CrMoCN (P-6m2), (11-20) surface, 5.5 Å film by DFT (r2SCAN) (remark: doubtful) => surface energy 2.93 J/m2
W2Mo2SSe7 (P3m1), S_{W} (q = 0) (next to 3 S and 3 Se), calculated in a cell of 36 atoms by r2SCAN+D3(BJ) => mean outward shift of the defect site's first shell of neighbours 0.077 Å, largest shift of a host atom 0.155 Å
(100) MnP-type ZrTe surface, 11.1 Å slab by DFT-PBE => work function 4.53 eV
AuCuSn8 (C222) by DFT-PBEsol => volume 24.1 Å³/atom
HfZrO4, (010)-cut slab, film thickness ca. 7 Å, Miller indices {100} in the underlying tetragonal lattice, Se substitution at the outermost O positions by DFT-PBE => ionization energy 4.42 eV
Cs6TeSF2 (Fm-3m) by DFT-PBEsol => volume 36.3 Å³/atom
(11-20) MnZnOTe surface (P3m1), 3.9 Å slab by DFT-PBE => ionization energy 4.33 eV
Sr2ZrSnO6 (I4/m), N substituting for O (6-fold site), 8.33% N by HSEsol (remark: doubtful: the cell's symmetry or starting geometry may have kept it from a lower structure) => theoretical gap between filled and empty levels 0.000 eV
Cu2Te4BrCl, two-dimensional structure by DFT-PBE => energy of mixing from CuTe2Cl and CuTe2Br as such sheets 0.116 meV/atom
(110) beta-GaN surface, 9.5 Å slab by PBEsol+D3(BJ) => electron affinity 4.19 eV; vs experiment: GaN (P63mc): electron affinity = 4.1 eV (n-type)
L12 LaTl3 (Pm-3m), Cd substituting for Tl, 1 in 24 by DFT-PBEsol => density of states within about 0.4 eV of the Fermi level 0.444 states/eV per atom
CsKAgBiI2Br4 (I-4m2) by HSE06@PBE => theoretical band gap 1.64 eV
(010) TaNbAsP surface (Imm2), 6.8 Å slab by optB88-vdW (remark: doubtful: it includes the strain energy of another functional's geometry) => surface energy 2.57 J/m2
AlInN2 (P4/mmm) by DFT-PBE (remark: doubtful: it includes the strain energy of another functional's geometry) => energy of mixing from AlN and InN in the Fm-3m structure 298.2 meV/atom
(100) La3Sn7 surface (Cmmm), 9.1 Å slab by DFT (LDA) => work function 3.82 eV
InAlO3 (Cm) by DFT-PBEsol => density 5.678 g/cm³, mean distance to the nearest neighbour 1.896 Å, lattice constant a 12.05 Å, lattice constant b 3.136 Å, lattice constant c 5.911 Å, β of the conventional cell 96.12 °
RuPdZnPb (P4mm) by DFT-PBEsol => lattice constant a 3.226 Å, lattice constant c 6.168 Å, density 12.42 g/cm³, mean distance to the nearest neighbour 2.703 Å, shortest distance between two atoms 2.676 Å
Sb4Se3Te3 (P-1), Br substituting for Se (3-fold site), 1 in 9 by MACE-MPA-0 (machine-learned potential) => substitution energy -0.61 eV
TiVC2 (P4/mmm) by DFT-PBE => density of states within about 0.2 eV of the Fermi level 0.418 states/eV per atom, mean Fermi velocity 4.389 10⁵ m/s
anatase TiO2 (I4_1/amd) by DFT-PBE => formation energy -3.03 eV/atom; vs experiment: formation enthalpy = -938.92 kJ/mol (anatase, 298 K)
Cu2AlBSe4 (I-4) by PBE+D3(BJ) (remark: doubtful: it includes the strain energy of another functional's geometry) => energy of mixing from CuBSe2 and CuAlSe2 in the I-42d structure 12.03 meV/atom
InTe (P6_3/mmc), two-dimensional structure, N = 3 layers by PW91 => ionization energy 4.92 eV
HgZn5Te6 (Cm) by SevenNet-0 (machine-learned potential) => volume 30.6 Å³/atom
Cd6S5Se (P3m1), As_{S} (site 5 of 5), doped with 20% arsenic by DFT-PBEsol (remark: doubtful) => net spin moment of the cell 0.184 μB, largest spin moment on one atom 0.078 μB